First-principles data

- tetragonal NiSi5P4 [#82]: r²SCAN+rVV10 mass density 3.02 g/cc, signed distance to the hull of all other phases (positive above) 10 meV/atom, atomization energy per atom 4.55 eV/atom
- cubic Cs2MoO4 [#227]: r2SCAN mass density 4.49 g/cc, atomization energy per atom 4.82 eV/atom; vs experiment: Cs2MoO4 (orthorhombic, Pnma): density 4.38 g/cm³ (298 K)
- tetragonal Lu5Hg2N5 [#139]: r²SCAN+rVV10 mass density 11.74 g/cc, signed distance to the hull of all other phases (positive above) 148 meV/atom, atomization energy per atom 5.68 eV/atom, density of states at the Fermi level 0.08 per eV per atom
- hexagonal CsScO2 [#194]: r2SCAN mass density 5.40 g/cc, signed distance to the hull of all other phases (positive above) 118 meV/atom, atomization energy per atom 5.40 eV/atom
- tetragonal MgHfN2 [#141]: r2SCAN mass density 8.59 g/cc, signed distance to the hull of all other phases (positive above) -158 meV/atom, atomization energy per atom 6.09 eV/atom
- hexagonal Cs3AuO [#194]: r²SCAN+rVV10 mass density 5.71 g/cc, signed distance to the hull of all other phases (positive above) -16 meV/atom, atomization energy per atom 2.67 eV/atom
- Pt2Al3Si [Pn-3m]: r2SCAN mass density 8.29 g/cc, signed distance to the hull of all other phases (positive above) 8 meV/atom, atomization energy per atom 5.36 eV/atom, density of states at the Fermi level 0.31 per eV per atom
- cubic LiAcH3 [#221]: BEEF-vdW mass density 6.42 g/cc, density of states at the Fermi level 0.39 per eV per atom
- monoclinic SnGeF4 [#4]: r²SCAN+rVV10 mass density 4.63 g/cc, signed distance to the hull of all other phases (positive above) 50 meV/atom, atomization energy per atom 4.16 eV/atom
- tetragonal Ca2Ti2P2H [#139]: r²SCAN+rVV10 mass density 3.36 g/cc, signed distance to the hull of all other phases (positive above) 117 meV/atom, atomization energy per atom 4.42 eV/atom, density of states at the Fermi level 0.58 per eV per atom
- tetragonal Rb2BiF5 [#99]: r2SCAN mass density 3.73 g/cc, signed distance to the hull of all other phases (positive above) 125 meV/atom, atomization energy per atom 3.72 eV/atom
- rhombohedral CsICl2 [#166]: rev-vdW-DF2 mass density 3.96 g/cc, signed distance to the hull of all other phases (positive above) -47 meV/atom; vs experiment: density 3.86 g/cm³
- TcSn2 [I4/mcm]: PBE mass density 9.12 g/cc, signed distance to the hull of all other phases (positive above) -12 meV/atom, atomization energy per atom 4.43 eV/atom, density of states at the Fermi level 0.61 per eV per atom
- Sc2Re2C3 [C2/m]: r²SCAN+rVV10 mass density 9.30 g/cc, signed distance to the hull of all other phases (positive above) 120 meV/atom, atomization energy per atom 7.19 eV/atom, density of states at the Fermi level 0.34 per eV per atom
- monoclinic Ag2MnHfSe4 [#6]: r²SCAN+rVV10 mass density 7.02 g/cc, signed distance to the hull of all other phases (positive above) 74 meV/atom, atomization energy per atom 4.20 eV/atom
- DyPdGa [Pnma]: r2SCAN mass density 9.65 g/cc, signed distance to the hull of all other phases (positive above) -39 meV/atom, density of states at the Fermi level 0.52 per eV per atom
- orthorhombic LiNi2Ga3 [#71]: r2SCAN mass density 7.53 g/cc, signed distance to the hull of all other phases (positive above) 48 meV/atom, atomization energy per atom 3.59 eV/atom, density of states at the Fermi level 0.28 per eV per atom
- TlSn4SbO12 [P21212]: r2SCAN mass density 7.54 g/cc, signed distance to the hull of all other phases (positive above) 37 meV/atom, atomization energy per atom 4.50 eV/atom
- orthorhombic YAlC [#63]: r²SCAN+rVV10 mass density 3.98 g/cc, signed distance to the hull of all other phases (positive above) 193 meV/atom, atomization energy per atom 5.60 eV/atom, density of states at the Fermi level 0.20 per eV per atom
- trigonal Ca2TlIn3 [#156]: r2SCAN mass density 6.35 g/cc, signed distance to the hull of all other phases (positive above) 3 meV/atom, atomization energy per atom 2.78 eV/atom, density of states at the Fermi level 0.15 per eV per atom
- orthorhombic SnNBr [#59]: r²SCAN+rVV10 mass density 5.58 g/cc, signed distance to the hull of all other phases (positive above) 177 meV/atom, atomization energy per atom 3.50 eV/atom
- rhombohedral Li6AsN [#166]: PBEsol mass density 1.81 g/cc, density of states at the Fermi level 0.02 per eV per atom
- trigonal AsPSe3 [#143]: r2SCAN mass density 4.49 g/cc, signed distance to the hull of all other phases (positive above) 91 meV/atom, atomization energy per atom 2.79 eV/atom
- hexagonal Li5Pt [#191]: r2SCAN mass density 4.24 g/cc, signed distance to the hull of all other phases (positive above) 22 meV/atom, atomization energy per atom 2.55 eV/atom, density of states at the Fermi level 0.21 per eV per atom
- KMo2ReTe3 [P21/m]: r²SCAN+rVV10 mass density 7.31 g/cc, signed distance to the hull of all other phases (positive above) 67 meV/atom, atomization energy per atom 4.51 eV/atom, density of states at the Fermi level 0.33 per eV per atom
- rhombohedral YZrN2 [#166]: r2SCAN mass density 6.57 g/cc, signed distance to the hull of all other phases (positive above) -11 meV/atom, atomization energy per atom 6.82 eV/atom, density of states at the Fermi level 0.23 per eV per atom
- rhombohedral MgSc3Hf4N8 [#166]: r2SCAN mass density 8.97 g/cc, signed distance to the hull of all other phases (positive above) 9 meV/atom, atomization energy per atom 6.85 eV/atom, density of states at the Fermi level 0.20 per eV per atom
- WAl12 [Im-3]: r2SCAN mass density 3.93 g/cc, signed distance to the hull of all other phases (positive above) 17 meV/atom, atomization energy per atom 3.99 eV/atom, density of states at the Fermi level 0.27 per eV per atom; vs experiment: density 3.88 g/cm³ (cubic)
- orthorhombic AcGeSb [#63]: r²SCAN+rVV10 mass density 7.95 g/cc, signed distance to the hull of all other phases (positive above) 105 meV/atom, atomization energy per atom 4.46 eV/atom, density of states at the Fermi level 0.27 per eV per atom
- PdSn2 [Fm-3m]: r2SCAN mass density 8.39 g/cc, signed distance to the hull of all other phases (positive above) -2 meV/atom, atomization energy per atom 3.88 eV/atom, density of states at the Fermi level 0.35 per eV per atom
- orthorhombic AlGeO(BO3) [#62]: r2SCAN mass density 3.79 g/cc, signed distance to the hull of all other phases (positive above) 21 meV/atom, atomization energy per atom 6.06 eV/atom
- orthorhombic Li2NiP2 [#71]: r2SCAN mass density 3.20 g/cc, atomization energy per atom 3.50 eV/atom, density of states at the Fermi level 0.496 per eV per atom